First-principles data

1. KTl2AlF6 (Fm-3m): r2SCAN+rVV10 compression modulus 53 GPa
2. LaMg5Sb9Se9S11 (Cm), (101) surface: r²SCAN surface energy σ 0.17 J m⁻²